Calculated properties

When the gas-phase reaction AlEt3 + H2O → AlEt2(OH) + C2H6 is calculated with transition-state theory on ωB97M-V//PBE0-D3(BJ) (remark: not checked against measurements; the reactants first form a complex; the barrier from the reactants' complex may be much higher), the log10 of the rate per molecule in s⁻¹ under 100 Pa of the co-reactant (200 °C) is 3.6, the log10 of the rate per molecule in s⁻¹ under 100 Pa of the co-reactant (300 °C) is 3.4 and the log10 of the rate per molecule in s⁻¹ under 100 Pa of the co-reactant (400 °C) is 3.3.
When the gas-phase reaction Ga(acac)3 + HF → GaF(acac)2 + Hacac (acac: acetylacetonato) is calculated with transition-state theory on ωB97M-V//PBE0-D3(BJ) (remark: not checked against measurements; the barrier from the reactants' complex may be much higher), the log10 of the rate per molecule in s⁻¹ under 100 Pa of the co-reactant (200 °C) is -3.9, the log10 of the rate per molecule in s⁻¹ under 100 Pa of the co-reactant (300 °C) is -2.8 and the log10 of the rate per molecule in s⁻¹ under 100 Pa of the co-reactant (400 °C) is -2.0.